DFT results

compound  system  method  remark  result
non-crystalline In-Zn oxide of metal composition In:Zn = 2:1  O atom (of a hydroxyl; neighbours Zn at 1.98 Å (which has 4 O), In at 2.21 Å (3 O); H at 0.980 Å; 0.98 Å from the defect) at interstitial H (charge -1; as a hydroxyl; nearest metals Zn at 2.4 Å, In at 2.5 Å, Zn at 2.6 Å, In at 2.8 Å and In at 3.1 Å)  LAK on r²SCAN geometries  such values missed their lab check; a learned potential made the glass; metals trap two of the electrons, and in HSE06 such forms are almost never as stable as charge +1; includes a lasting rearrangement of the glass  ¹⁷O C_Q -5.84 MHz; EFG tensor asymmetry 0.65
gas-phase protolysis transition state [ReF₆···(CH₃)₃CNH₂]‡ leading to Re((CH₃)₃CNH)F₅ + HF  doublet pathway  ωB97X-D3(BJ)  -  distance between the H and F atoms of the bond being made 1.07 Å; Mayer bond order between the bond-forming H and F atoms 0.61
N vacancy with added Cl near the SiO₂/GaN(11̄00) interface  in the GaN, 0.5 Å away from interface 1  HISS  one site in one model; the defect moves or rebonds away from this site; includes a wider rearrangement of the stack; not checked against measurements  E_bind(Cl) (relative to the isolated atom, εF at the VBM of GaN, positive if exothermic) 0.98 eV; Eb vs. free Cl atom (EF = Ev + Eg/2 in GaN, > 0 if bound) 3.01 eV
amorphous In-Ga-Zn-O (In:Ga:Zn = 1:3:2)  Zn atom (neighbours O at 1.91, 1.93 and 2.02 Å; H at 1.82 Å; nearest metal Zn at 3.00 Å; 1.82 Å from the defect) at interstitial H (charge -1; as H on metal; nearest metals Zn at 1.8 Å, In at 2.0 Å, Zn at 2.0 Å, Ga at 3.1 Å and Zn at 3.6 Å)  HSE06 on r²SCAN geometries  such values missed their lab check; a learned potential made the glass; usually not the lowest form at this charge; includes a lasting rearrangement of the glass  ⁶⁷Zn quadrupolar coupling constant C_Q 22.1 MHz; EFG tensor asymmetry 0.68
MgO  Pt_Mg, charge -1, spin 1/2, about D4h symmetry, nucleus: Mg with 6 O at 1.89 to 2.14 Å, 4.34 Å from the atom with the most spin, mean of 2 alike  hybrid DFT (HSE06)  -  ²⁵Mg nuclear quadrupole coupling constant -15.3 MHz; asymmetry parameter of the electric-field-gradient (EFG) tensor 0.00; net spin within the atom's Voronoi cell -0.001 electrons
α-cristobalite SiO₂(101) surface with 4.9 single silanol groups per nm²  band of the Si-O stretch of O bonded to Hf and Si (mixed with the Hf-O stretch of O bonded to Hf and Si; one mode per cell) at the reacting site before the step O-HfBr3* + H2S → O-HfBr2(SH)* + HBr (earlier: HfBr4 binds at O-H and loses Br as HBr), supercell cross-section 1.6 nm²  DFT (PBEsol)  -  average length of the bonds undergoing the stretching vibration 1.630 Å
six-coordinated surface site of ScF₃(100)  reaction Sc* + NH3(g) → Sc(NH3)* at a top Sc atom (originally bonded to 6 F), 1.62 nm^2 surface supercell  ωB97M-V//r²SCAN+rVV10  not checked against measurements; a state may be metastable  ΔE_rxn for the ligand-uptake step -1.33 eV
interstitial H near the interface of HfO2 on GaN(0001)  3.9 Å into the amorphous HfO2 from interface 1, the Ga face, (0001), of GaN against HfO2, bonded to 1 O at charge +1, bonded to 3 Hf at charge -1  hybrid DFT (HSE06)  one site in one model  net spin polarization N↑ − N↓ in charge state +1 0.00 μB; shortest bond length of the H atom, to O, charge state +1 0.970 Å; intrinsic atomic orbital (IAO) partial charge of H in charge state +1 0.38 e
amorphous In-Ga-Zn-O (In:Ga:Zn = 2:3:1)  O atom (bonded to 3 In and 1 Ga; 3.71 Å from the defect) at interstitial H (charge -1; as a hydroxyl; nearest metals Zn at 2.4 Å, Ga at 2.6 Å, In at 2.7 Å, In at 2.8 Å and Ga at 3.0 Å)  LAK on r²SCAN geometries  such values missed their lab check; a learned potential made the glass; it may ionize in a larger cell; metals trap two of the electrons, and in HSE06 such forms are almost never as stable as charge +1; the sign means little, as η is near 1  ¹⁷O C_Q 2.94 MHz
Al₂O₃-covered Ge(001)  Ge atom (bonded to 1 N at 1.92 Å and 3 Ge at 2.47 to 2.58 Å; bonded to the added N; 1.8 Å into the Ge from the interface) at a Ge dangling bond (backed by three Ge) with N in place of the Ge (charge -1; spin moment 1 μB; 1.2 Å into the Ge from the interface) in a stack  r²SCAN ΔSCF on HSE06 geometries  atoms' shifts narrowly missed their lab check; one small model of the interface; the mean of any spin-split line  BE(Ge 2p) − mean BE(Ge 2p inside defect-free Ge) -0.10 eV
interstitial hydrogen near the interface between amorphous HfO₂ and monolayer MoS₂  0.4 Å inside 1L MoS₂ from interface #2, 1 O neighbours at charge +1, 1 Hf neighbours at charge -1  HISS  one site in one model; the same calculation in HSE06 missed its lab check  effective U for charge state 0 -2.35 eV
non-crystalline Ga-Zn oxide of metal composition Ga:Zn = 5:1  O atom (bonded to 3 Ga; 2.97 Å from the defect) at an O vacancy (charge +2; the missing O was bonded to 3 Ga; nearest metals Ga at 1.9 Å, Ga at 2.6 Å, Ga at 2.8 Å, Ga at 3.0 Å and Ga at 3.0 Å)  HSE06 on r²SCAN geometries  such values missed their lab check; a learned potential made the glass; includes a lasting rearrangement of the glass  ¹⁷O C_Q 5.24 MHz